First-principles data

monoclinic NbZrO4 in P21/m | PBEsol | average nearest-neighbor distance at the 5-coordinate Nb site 2.068 Å